First-principles data

rev-vdW-DF2 predicts that O2 adsorbed on Ir(211) has a shortest bond from adsorbate O to surface Ir of 1.93 Å and a O-O bond length within the adsorbate of 1.44 Å.